Simulation summary

Rb2Ti6O13 (C2/m), evaluated at temperature T = 300 K
functional: r²SCAN
median speed (heat carriers along the best direction): 2.5 km/s
median lifetime (heat carriers along the best direction): 4.6 ps

beta-OsP4
functional: r²SCAN
mean on site force constant (Os): 350 N/m
mean on site force constant (P): 269 N/m

cubic CsClO4 (F-43m)
functional: r²SCAN
electronic permittivity: 2.11
ionic permittivity: 2.53
refractive index: 1.45
birefringence: 0.000
reflectance below the gap: 0.034
electronic polarisability: 7.93 Å³ per formula unit
lab value: CsClO4 (Pnma): refractive index = 1.479 (at 589 nm)

Ba2ZrTaS6 (P21/c)
functional: r²SCAN+SOC
remark: The undoped crystal's own electrons and holes change the coefficient by 10 μV/K or more up to 10²¹ per cm³ at 300 K, up to 10²¹ at 600 K and up to 10²¹ at 900 K, and the second set's often at heavier doping and lower temperature too. Those values, of which some even have their sign reversed, hang on the overlap, and on giving electrons and holes the same relaxation time. r2SCAN can close a real gap. HSE06 gives these bands no gap
undoped Seebeck coefficient (third, 300 K): -10 μV/K
undoped Seebeck coefficient (third, 600 K): -21 μV/K
undoped Seebeck coefficient (third, 900 K): -30 μV/K

rhombohedral CaUO4, evaluated at temperature T = 300 K
functional: r²SCAN
lattice thermal conductivity within one 100 nm grain (a): 8.3 W/(m K)
lattice thermal conductivity within one 100 nm grain (b): 8.3 W/(m K)
lattice thermal conductivity within one 100 nm grain (c): 5.2 W/(m K)

Sr2SnO4 (Pbam)
functional: r²SCAN
rms displacement along one axis at 0 K (Sr): 0.038 Å
rms displacement along one axis at 0 K (Sn): 0.031 Å
rms displacement along one axis at 0 K (O): 0.056 Å

Y3AlO6 (Cmc21)
functional: r²SCAN
remark: signs depend on the cell's orientation
piezoelectric stress coefficient (e15): 0.33 C/m²
piezoelectric stress coefficient (e24): 0.15 C/m²
piezoelectric stress coefficient (e31): -0.10 C/m²
piezoelectric stress coefficient (e32): -0.40 C/m²
piezoelectric stress coefficient (e33): 0.20 C/m²

Bi2MoO6 (Pca21)
functional: r²SCAN
remark: signs depend on the cell's orientation
ions' part of the Pockels coefficient (r13): 7.72 pm/V
ions' part of the Pockels coefficient (r51): 7.26 pm/V
ions' part of the Pockels coefficient (r33): 6.28 pm/V
ions' part of the Pockels coefficient (r42): 5.41 pm/V
ions' part of the Pockels coefficient (r23): 3.78 pm/V